compound	symmetry	system	theory	small-strain Young's modulus [GPa]
niobium trialuminide (NbAl3)	I4/mmm	D022 structure, in compression along [100], other stresses relaxed	r²SCAN	225